First-principles data

Crystal; System; Method; Remark; Result
adsorbate-free Si(100) with tilted dimers in a p(2×2) arrangement; band of the antisymmetric C-H stretch of CH3 bonded to Si (6 modes per cell) at the reacting site after the step SiMe3(NMe2) → SiMe3* + NMe2*, A_cell = 1.2 nm²; PBEsol; the product may have lower forms; average bond length for the stretching mode 1.104 Å
α-cristobalite SiO2(101) with 4.9 single silanols per nm²; "band of the Hf-O stretch of OH bonded to Hf (mixed with the motion of the slab's own bonds; the highest in wavenumber of 3 such; one mode per cell) at the reacting site before the step Hf-O-H* + SiCl4 → Hf-O-SiCl3* + HCl (earlier: HfCl4 binds at O-H and loses Cl as HCl, then H2O replaces the grafted group's Cl with OH, releasing HCl (three times)), 1.6 nm² cell"; PBEsol; -; average bond length for the stretching mode 1.914 Å
(0001)-oriented β-Si3N4 with 6.0 NH2 and 6.0 NH surface species per nm²; "band of the Si-N stretch of NH2 bonded to Si (mixed with the motion of the slab's own bonds; one mode per cell) at the reacting site before the step N-H* + SiH2I2 → N-SiH2I* + HI, A_cell = 1.5 nm²"; r2SCAN+rVV10; -; "average bond length for the stretching mode 1.728 Å; Cartesian harmonic force constant k coupling the two atoms along their bond 20.2 eV/Å²; portion of the band attributable to the stated motion 65 %"
hydroxylated monoclinic HfO2(-111), with 2.3 terminal OH and 2.3 bridging OH per nm²; band of the O-H stretch of weakly hydrogen-bonded OH bonded to Hf (one mode per cell) at the reacting site before the step (O)2HfCl2* + H2O → (O)2HfCl(OH)* + HCl (earlier: HfCl4 binds at O-H and loses Cl as HCl, then the grafted group loses Cl as HCl to another O-H), 1.3 nm² cell; PBEsol; -; average bond length for the stretching mode 0.978 Å
clean Ge(001)-2×1; band of the antisymmetric Si-H stretch of SiH2 bonded to Ge and Si (one mode per cell) at the reacting site after the step Si2H6(g) → Si2H5* + H* (at neighbouring atoms of two dimers in one row (bare Ge and bare Ge)), 2.6 nm² cell; r2SCAN+rVV10; the product may have lower forms; "average bond length for the stretching mode 1.486 Å; Cartesian harmonic force constant k coupling the two atoms along their bond 16.6 eV/Å²"
hydroxylated α-Al2O3(0001) (15.3 bridging OH/nm²); "band of the O-H stretch of OH bonded to two Al (the lower in wavenumber of 2 such; 7 modes per cell), A_cell = 1.4 nm²"; PBEsol; -; average bond length for the stretching mode 0.973 Å